Simulation summary

According to Stillinger-Weber (force field), CdHg3Zn4Te8 (P3m1) (remark: without LO-TO splitting) has a maximum zone-center phonon frequency (no LO-TO splitting) of 269 cm⁻¹.